HfMoNi6 (P-6m2) was studied in DFT-PBEsol, where its density of states within about 0.2 eV of the Fermi level equals 0.740 states/eV per atom, its shear modulus (Hill average) equals 92.98 GPa, its Young's modulus (Hill average) equals 245.7 GPa, its elastic constant C11 equals 374.6 GPa, its elastic constant C12 equals 163.8 GPa and its elastic constant C13 equals 146.9 GPa.

Ba4AgZn (No. 123) was studied in HSE03+SOC, where its density of states within about 0.2 eV of the Fermi level equals 1.085 states/eV per atom.

rhombohedral Sb (R-3m) (+3% biaxial strain in the (10-10) plane) was studied in DFT-HSE06, where its density of states within about 0.2 eV of the Fermi level equals 0.056 states/eV per atom, its energy relative to the unstrained cell equals 10.17 meV/atom and its mean in-plane stress, positive in tension equals 1.671 GPa.

Within MS-PBEl, ordered Ir2Ge0.5Si0.5 (No. 123) is found to have a density of states within about 0.2 eV of the Fermi level of 0.845 states/eV per atom.

B2 TiCo (Pm-3m) (+2.25% shear strain between [001] and [110]) was studied in DFT-HSE06, where its density of states within about 0.2 eV of the Fermi level equals 0.302 states/eV per atom, its spin polarisation near the Fermi level equals 60.94 % and its largest spin moment on one atom equals 1.679 μB.

Within DFT-PBEsol, Cr2FeAl (Pmmm) (remark: doubtful) is found to have a density of states within about 0.2 eV of the Fermi level of 0.884 states/eV per atom, a mean Fermi velocity of 2.371 10⁵ m/s, a spin polarisation near the Fermi level of -54.93 % and a largest spin moment on one atom of 1.295 μB.

AlHfIr2 (Fm-3m) (on the lattice of MgHfIr2) was studied in DFT-r2SCAN, where its density of states within about 0.2 eV of the Fermi level equals 0.878 states/eV per atom, its mean Fermi velocity equals 3.177 10⁵ m/s, its Drude plasma energy (mean over directions) equals 4.774 eV and its resistivity times mean free path, ρλ (mean over directions) equals 8.428 10⁻¹⁶ Ω m².

Within DFT (LDA), TiNbNi2Zn2 (No. 164) (10 GPa) is found to have a density of states within about 0.2 eV of the Fermi level of 0.404 states/eV per atom.